Calculations on Lu₂WO₆ in P321, trigonal with r2SCAN meta-GGA yield a calculated band-gap energy of 3.4 eV.

With HSE06 hybrid DFT, we obtain for Cr₂Zr₂SiO₁₂ in Pbcn, orthorhombic a calculated band-gap energy of 3.2 eV.

With DD-r2SCANH with spin-orbit coupling, we obtain for K₂CaBr₄ in Pbam, orthorhombic a calculated band-gap energy of 7.3 eV.

Calculations on Cu₇GaAl₆O₁₄ in P6₃/m, hexagonal with HSE06 hybrid DFT yield a calculated band-gap energy of 3.4 eV.